{"formula": "IrIn6O12", "sg": "No. 148", "case": "+0.5% uniaxial strain along [0001]", "xc": "GGA-PBEsol", "V/N [Å^3/atom]": 12}
{"formula": "LaRhIn4Si2", "sg": "No. 123", "xc": "PET-MAD-S 1.6 (machine-learned potential)", "V/N [Å^3/atom]": 22}
{"formula": "BaCaSc4O8", "sg": "No. 216", "xc": "SevenNet-0 (machine-learned potential)", "polycrystalline longitudinal sound velocity [km/s]": 6.497, "v_t (polycrystal) [km/s]": 2.854, "elastic-constant Debye temperature T_D [K]": 392.1}
{"formula": "MnTiMoCo", "sg": "No. 99", "xc": "GGA-PBEsol", "D(E) averaged from about 0.2 eV below to about 0.2 eV above E_F [states/eV per atom]": 0.735, "Fermi velocity averaged over the Fermi surface [10⁵ m/s]": 2.777, "spin polarisation of the electronic states near the Fermi level [%]": 5.39, "largest on-site spin moment [μ_B]": 1.967, "E_MCA (positive: easy axis, negative: easy plane) [meV per atom]": -0.019, "K_u [MJ/m³]": -0.233}
{"formula": "Sc6NiZn5", "sg": "No. 71", "xc": "DFT-LDA", "D(E) averaged from about 0.4 eV below to about 0.4 eV above E_F [states/eV per atom]": 0.831}
{"formula": "In2Al5GaTe4S4", "sg": "No. 8", "case": "+1.2% biaxial strain in the (100) plane", "xc": "HSE06+D3", "calculated direct gap E_g,dir [eV]": 0.825, "ΔE vs. the undeformed cell [meV per atom]": 2.251, "average in-plane stress (σ_xx + σ_yy)/2 (tensile > 0) [GPa]": 1.106}
{"formula": "IrNi3Cu6Al2", "sg": "P3m1", "xc": "HSE06 hybrid DFT", "D(E) averaged from about 0.4 eV below to about 0.4 eV above E_F [states/eV per atom]": 0.287}
{"formula": "YLuSb", "sg": "No. 129", "xc": "r2SCAN meta-GGA", "V/N [Å^3/atom]": 27}
{"formula": "Sc3Ni2Hg", "sg": "No. 123", "xc": "LAK", "remark": "doubtful: it includes the strain energy of another functional's geometry", "E_f [eV atom⁻¹]": -0.3}
{"formula": "Hf5In4Al", "sg": "No. 123", "xc": "HSE06 hybrid DFT", "D(E) averaged from about 0.2 eV below to about 0.2 eV above E_F [states/eV per atom]": 0.492}
{"formula": "TaAs", "sg": "P-62m", "xc": "SCAN", "V/N [Å^3/atom]": 20}
{"formula": "Sn3As2Se6", "sg": "P-3", "xc": "HSE06 hybrid DFT", "remark": "doubtful: it includes the strain energy of another functional's geometry", "E_f [eV atom⁻¹]": -0.2}
{"formula": "WGeO4", "sg": "No. 123", "case": "at 12 GPa", "xc": "LAK", "D(E) averaged from about 0.2 eV below to about 0.2 eV above E_F [states/eV per atom]": 0.540}
{"formula": "CsNa2AsSe4", "sg": "No. 121", "xc": "PET-MAD-S 1.6+D3(BJ) (machine-learned potential)", "stiffness matrix element C44 [GPa]": 4.75, "Poisson's ratio ν_H in the Hill approximation": 0.339, "polycrystalline longitudinal sound velocity [km/s]": 2.915, "v_t (polycrystal) [km/s]": 1.440, "elastic-constant Debye temperature T_D [K]": 153.0}
{"formula": "V2FePtNi4Pd4", "sg": "No. 1", "xc": "PET-OMat-S (machine-learned potential)", "V/N [Å^3/atom]": 13}
{"formula": "Mn2FeNi9", "sg": "No. 164", "xc": "HSE06 hybrid DFT", "calculated energy band gap [eV]": 0.0}
{"formula": "Ge6Si5C5", "sg": "No. 8", "case": "at 6 GPa", "xc": "WC", "calculated energy band gap [eV]": 0.0}
{"formula": "TaWRuNi5", "sg": "No. 38", "xc": "r2SCAN meta-GGA", "calculated energy band gap [eV]": 0.0}
{"formula": "Fe2IrRh3Pt3", "sg": "No. 8", "xc": "GGA-PBEsol", "remark": "not the ground state", "calculated energy band gap [eV]": 0.0}
{"formula": "Ti5TaSb2", "sg": "No. 115", "case": "+2% uniaxial strain along [001]", "xc": "r2SCAN meta-GGA", "V/N [Å^3/atom]": 18}
{"formula": "SrIr2P2", "sg": "No. 139", "case": "-1.5% uniaxial strain along [110]", "xc": "GGA-PBEsol", "calculated energy band gap [eV]": 0.0}
{"formula": "HfZr3Se12", "sg": "No. 8", "case": "+3% uniaxial strain along [010]", "xc": "r2SCAN+D3(BJ)", "CBM effective mass [m_0]": 0.40}
{"formula": "Rb4NaLiB2P4", "sg": "No. 8", "xc": "WC", "V/N [Å^3/atom]": 27}
{"formula": "Tl2SeCl4Br2", "sg": "I4/mmm", "case": "+3% biaxial strain in the (001) plane", "xc": "r2SCAN meta-GGA", "ΔE vs. the undeformed cell [meV per atom]": 3.372, "average in-plane stress (σ_xx + σ_yy)/2 (tensile > 0) [GPa]": 0.634}
{"formula": "HgPbF6", "sg": "R-3", "case": "on the lattice of HgRhF6", "xc": "r2SCAN+rVV10", "calculated energy band gap [eV]": 1.9}
{"formula": "HfZrW4", "sg": "No. 216", "xc": "SevenNet-l3i5 (machine-learned potential)", "V/N [Å^3/atom]": 19}
{"formula": "Cu3InSn3Bi", "sg": "No. 25", "xc": "r2SCAN meta-GGA", "remark": "doubtful: the k-mesh, or the interpolation on it, may be too coarse", "D(E) averaged from about 0.2 eV below to about 0.2 eV above E_F [states/eV per atom]": 0.327}
{"formula": "Zr3Pd2PtIn3", "sg": "No. 189", "xc": "r2SCAN meta-GGA", "V/N [Å^3/atom]": 20}
{"formula": "Mo2S2SeTe", "case": "sheet", "xc": "DFT-LDA", "remark": "doubtful", "conduction band minimum below the vacuum level [eV]": 4.5}
{"formula": "Y2ZnN", "sg": "No. 63", "case": "on the lattice of In2ZnN", "xc": "r2SCAN meta-GGA", "D(E) averaged from about 0.2 eV below to about 0.2 eV above E_F [states/eV per atom]": 0.448}
{"formula": "LaRu2In2B", "sg": "No. 123", "xc": "LAK", "D(E) averaged from about 0.2 eV below to about 0.2 eV above E_F [states/eV per atom]": 0.338}
{"formula": "Ag2SiS3", "sg": "No. 14", "case": "+1% uniaxial strain along [010]", "xc": "r2SCAN meta-GGA", "calculated energy band gap [eV]": 1.8}